zirconium disilicide (ZrSi2) [#63], C49 structure, axes c < a < b, in shear on (010) along [001], other stresses relaxed | r²SCAN | ρv² of the slowest elastic wave under 15.8% shear strain 35.3 GPa
ruthenium monosilicide (RuSi) [#221], in biaxial tension in (100), equal strains in the plane, free along its normal | r²SCAN (remark: past the first instability in r2SCAN) | minimum acoustic tensor eigenvalue ρv² under 8% biaxial strain 10.6 GPa | minimum acoustic tensor eigenvalue ρv² under 12% biaxial strain -15.9 GPa
ruthenium (Ru) [#225], in shear on (001) along [110], other stresses relaxed | r²SCAN | ρv² of the slowest elastic wave under 3.5% shear strain 118.0 GPa
AlAs [F-43m], under a constant hydrostatic pressure of 4 GPa, in shear on (111) along [11-2], other stresses relaxed, stress and strain counted from the hydrostatic state | r²SCAN | ρv² of the slowest elastic wave under 31.5% shear strain 6.5 GPa
rhodium silicide (RhSi) [#198], B20 structure, in tension along [110], other stresses relaxed | r²SCAN | minimum eigenvalue of the acoustic tensor at 10% tensile strain 24.2 GPa
silica (SiO2) [#92], α-cristobalite structure, in tension along [100], other stresses relaxed | r²SCAN | minimum eigenvalue of the acoustic tensor at 36.7% tensile strain 17.2 GPa
hafnium disilicide (HfSi2) [#63], C49 structure, axes c < a < b, in tension along [100], other stresses relaxed | r²SCAN (remark: past the first instability in r2SCAN) | minimum eigenvalue of the acoustic tensor at 12.5% tensile strain 30.7 GPa | minimum eigenvalue of the acoustic tensor at 20% tensile strain -31.1 GPa
zirconium nitride (ZrN) [#225], under a constant hydrostatic tension of 2 GPa, in tension along [100], other stresses relaxed, stress and strain counted from the hydrostatic state | r²SCAN | minimum eigenvalue of the acoustic tensor at 5% tensile strain 107.8 GPa | minimum eigenvalue of the acoustic tensor at 7.5% tensile strain 93.9 GPa